Calculated properties

We ran r2SCAN+rVV10 on the band of the symmetric C-H stretch of CH3 bonded to N (6 modes per cell) at the reacting site after the step Mg-O-H* + Hf(NMe2)4 → Mg-O-Hf(NMe2)3* + HNMe2 (earlier: MgCp2 binds at O-H and loses Cp as CpH, then H2O replaces the grafted group's Cp with OH, releasing CpH) on hydroxylated α-cristobalite SiO₂(101) (single silanols, 4.9 OH/nm²) (slab model with a cell area of 1.6 nm²) (remark: such values missed their lab check in r2SCAN+rVV10; the product may have lower forms) and found that its position of the band's lowest-lying mode in the harmonic approximation is 2929 cm^-1 and its harmonic wave number of the uppermost mode in the band is 2952 cm^-1. We ran r2SCAN+rVV10 on the band of the rock of CH3 bonded to N (the lower in wavenumber of 2 such; 2 modes per cell) at the reacting site before the step N-Hf(NH2)(NEtMe)2* + NH3 → N-Hf(NH2)2(NEtMe)* + HNEtMe (earlier: Hf(NEtMe)4 binds at N-H and loses NEtMe as HNEtMe, then NH3 replaces the grafted group's NEtMe with NH2, releasing HNEtMe) on β-Si₃N₄(0001) with 6.0 NH₂/nm² and 6.0 NH/nm² (slab model with a cell area of 1.5 nm²) (remark: such values missed their lab check in r2SCAN+rVV10) and found that its position of the band's lowest-lying mode in the harmonic approximation is 1112 cm^-1 and its harmonic wave number of the uppermost mode in the band is 1120 cm^-1. We ran r2SCAN+rVV10 on the band of the bend of SiH bonded to Ge and two Si (mixed with the bend of SiH bonded to three Si; 2 modes per cell) beside the reacting site before the step SiH2Cl2(g) → SiH2Cl* + Cl* (at two bonded surface atoms (bare Si and bare Ge)) on Si(110) slab with H atoms on the remaining surface sites (slab model with a cell area of 1.3 nm²) and found that its position of the band's lowest-lying mode in the harmonic approximation is 613 cm^-1 and its harmonic wave number of the uppermost mode in the band is 638 cm^-1. When the band of the bend of GeH bonded to Ge and two Si (2 modes per cell) at the reacting site after the step O-H* + SiMe3(NMe2) → O-SiMe3* + HNMe2 on Si₀.₅Ge₀.₅(100) with OH bonded to each dimer's Si and H bonded to its Ge, alternating from side to side along the dimer row (slab model with a cell area of 1.2 nm²) is calculated with r2SCAN+rVV10 (remark: one random arrangement of the alloy; the product may have lower forms), the position of the band's lowest-lying mode in the harmonic approximation is 570 cm^-1 and the harmonic wave number of the uppermost mode in the band is 599 cm^-1.